Calculated properties

Formula; Symmetry; Functional; Crystal density [g/cm^3]; Mean nearest-neighbour distance [Å]; a [Å]; b-axis lattice constant [Å]; I-site bond distance averaged over the first neighbor shell [Å]
CuOI; Pna2₁, #33; r2SCAN+D3(BJ); 4.562; 2.098; 11.24; 6.589; 2.607